SiH3Cl* → SiH2Cl* + H* on Si-terminated PtSi(011) (b < a < c) with 6.3 Cl nm⁻² preadsorbed (lateral cell area: 1.58 nm²) was studied in RPBE//rev-vdW-DF2 (remark: not checked against measurements; the surface itself rearranges), where its ΔE_rxn (species adsorbed separately) equals 0.53 eV.